Computed values

With PBEsol, we obtain for the band of the Si-H stretch of SiH bonded to three Si (the higher in wavenumber of 2 such; 3 modes per cell) at the reacting site after the step Si-H* + SiMe3(NMe2) → Si-SiMe3* + HNMe2 on hydrogen-terminated silicon (111) with one hydrogen atom on every surface atom (1.2 nm² per periodic cell) (remark: the product may have lower forms) an ω_harm (intensity-weighted mean) of 2105 cm^-1.
With optB86b-vdW on r2SCAN geometries, we obtain for dissolved Ir in TiAl3 (space group I4/mmm) (rich limits set by the pure elements or spontaneous vacancies, ignoring other compounds) (remark: the same calculation in r2SCAN missed its lab check; this route is in doubt) an equilibrium activation energy Q for diffusion via Al vacancies in the Ti-rich limit, measured from its lowest-energy site of 2.83 eV and a Q (V_Al mechanism, equilibrium, Al-rich, from the most stable site) of 4.47 eV.
Calculations on an isolated pair of neutral Ni and Pd atoms (lowest electronic state found, head-on collision, by centre-of-mass energy) with scalar-relativistic CCSD(T) (remark: not checked against measurements) yield a classical turning point at 1 eV of 1.771 angstrom, a classical turning point at 3 eV of 1.676 angstrom, a classical turning point at 10 eV of 1.504 angstrom, a classical turning point at 30 eV of 1.296 angstrom, a classical turning point at 100 eV of 1.048 angstrom and a classical turning point at 300 eV of 0.820 angstrom.
Calculations on a complex of a F substitutional on C and a N substitutional on C (FC–NC) in 4H-carborundum (4H polytype, charge +1, spin 1/2, on the hexagonal site of C and the quasi-cubic site of C, about C1 symmetry, nucleus: Si with 3 C at 1.87 to 1.98 Å, 3.21 Å from the atom with the most spin) with DD-PBE0 on HSE06 geometries (remark: this charge is never the stable one; rough, as it's sensitive to the k-mesh; the isotropic part lacks core polarization) yield an isotropic hyperfine interaction with the ²⁹Si nucleus of -118 MHz and an anisotropic ²⁹Si hyperfine constant b (A∥ = a + 2b) of -10.3 MHz.
Calculations on the reaction MoCl5 → MoCl4* + Cl* at a full inhibitor layer of 1-hexyne (bound by BuCCH → C6H9* + ½ H2; 5.4 per nm²), less one molecule per cell, on bare (110) face of tungsten (in-plane cell area 1.48 nm²) with rev-vdW-DF2//r2SCAN+rVV10 (remark: not checked against measurements; an unconfirmed saddle; other bonds change too; the adsorbed precursor is ionized, so this holds only at about one per cell; the inhibitors move aside, over an unknown barrier; the top may be a constrained point on the way into the layer) yield an activation barrier relative to the adsorbed state of 0.18 eV.
Calculations on an O atom (neighbours In at 2.05 Å (which has 5 O), In at 2.10 Å (6 O), In at 2.19 Å (6 O); H at 2.28 Å; 2.28 Å from the defect) at interstitial H (charge -1; as H on metal; nearest metals In at 1.9 Å, In at 2.0 Å, In at 2.2 Å, In at 3.2 Å and Zn at 3.3 Å) in amorphous In-Zn oxide (In:Zn = 5:1) with LAK ΔSCF on r2SCAN geometries (remark: not checked against measurements; a learned potential made the glass; usually not the lowest form at this charge; without the cell's charged background, about 0.2 eV higher per unit of positive charge) yield an O 1s XPS binding energy shift vs. the mean over O atoms in the defect-free film of -0.66 eV.
With ωB97M(2)//PBE0-D3(BJ), we obtain for the gas-phase reaction SiF3(NHiPr) → SiHF3 + HN=CMe2 (remark: not checked against measurements) a reaction enthalpy at 298 K of 154.8 kJ/mol.
With transition-state theory on rev-vdW-DF2//r2SCAN+rVV10, we obtain for the reaction O-H* + Ti(NMe2)4 → O-Ti(NMe2)3* + HNMe2 (Ti(NMe2)4 = tetrakis(dimethylamido)titanium) on amorphous SiO2 with 4.1 OH per nm² (1.45 nm² cell, gas at 10 Pa) (remark: this method missed its lab check on sticking probabilities; a higher saddle may lie on the way; an unconfirmed saddle; one patch of a glass that a learned potential made; the saddle may be that of another motion; the slab has a lower form; with estimated vibrations) a log10 of the forward rate constant from the adsorbed state (s⁻¹) at 250 °C of 9.8, a log10 of the rate constant of the reverse reaction in s⁻¹ at 250 °C of 11.2 and a decadic logarithm of the reaction probability per incident molecule at 250 °C of -0.4.
With RPBE//rev-vdW-DF2, we obtain for the net ALD reaction WCl6(g) + 7 SiHCl3(g) → WSi2(s) + 7 HCl(g) + 5 SiCl4(g) (remark: this method missed its lab check, putting depositions too far uphill) a ΔE_elec of reaction of 1.06 eV, a reaction Gibbs energy at 200 °C with all gaseous species at partial pressures of 1 bar of -1.17 eV, a reaction Gibbs energy at 300 °C with all gaseous species at partial pressures of 1 bar of -1.60 eV and a reaction Gibbs energy at 400 °C with all gaseous species at partial pressures of 1 bar of -2.03 eV.
Calculations on oxygen atom at a regular site near the amorphous Al2O3/amorphous In3GaZn2O8 interface (3.9 Å into the amorphous In3GaZn2O8 from interface 1, total charge +1, reaction: O-H → H on another O, sought towards the channel's middle) with HSE06 + transition-state theory with a kT/h prefactor (remark: one path at one site in one model; may include a change elsewhere in the stack; more than one step, with one saddle converged; not checked against measurements) yield an order of magnitude, log10(k/s⁻¹), of the forward rate with zero-point vibrational energy correction at 125 °C of 5.2 and an order of magnitude, log10(k/s⁻¹), of the forward rate with zero-point vibrational energy correction at 400 °C of 8.6.
Calculations on a surface Co atom (bonded to 9 Co, and to O of the adsorbate; 0.1 Å above the adsorbate-free surface's top heavy atom; one of 3 alike) beside adsorbed atomic O on adsorbate-free Co (0001) facet (adsorption density 1.19 nm⁻²) with r2SCAN ΔSCF on r2SCAN+rVV10 geometries (remark: about the mean of a spin-split line) yield a XPS chemical shift of Co 2p3/2 from the substrate component of 0.03 eV, an initial-state Co 2p3/2 chemical shift referenced to the substrate signal of 0.00 eV and a final-state term of ΔEB(Co 2p3/2) relative to the substrate peak of 0.03 eV.
Calculations on the gas-phase reaction HfCpMe3 → HfCpMe2 + Me with a collision-limit estimate on ωB97M-V//PBE0-D3(BJ) (remark: not checked against measurements) yield a log10 k∞ (s⁻¹), upper bound, 200 °C of -17.3, a log10 k∞ (s⁻¹), upper bound, 300 °C of -11.0 and a log10 k∞ (s⁻¹), upper bound, 400 °C of -6.6.